We ran DFT (r2SCAN) on orthorhombic CoPt₂ (Cmcm) and found that its Co local moment is 2.25 μ_B.
When orthorhombic Li₂AsHS₄ (Pmn2₁) is calculated with DFT (r2SCAN), the effective hole mass parallel to b is 1.0 m0, the effective hole mass parallel to a is 1.4 m0 and the c-axis hole mass mh,c is 3.3 m0.
When hexagonal CeZnGe (P6₃/mmc) is calculated with DFT (r2SCAN), the nearest-neighbour Zn–Ge distance is 2.52 Å, the nearest-neighbour Ce–Zn distance is 3.05 Å and the nearest-neighbour Ce–Ge distance is 3.16 Å.
We ran DFT (r2SCAN) on orthorhombic Pb₂CuPuS₅ (Cmc2₁) and found that its intraband plasma frequency is 0.92 eV, its Fermi velocity vF (rms) is 1.42 ×10⁵ m/s, its bulk resistivity × electron mean free path is 86.5 ×10⁻¹⁶ Ω m², its minimum plasma energy ħω_p is 0.29 eV, its highest plasma frequency ωp in any direction is 1.47 eV and its resistivity × MFP along the best axis is 35.7 ×10⁻¹⁶ Ω m².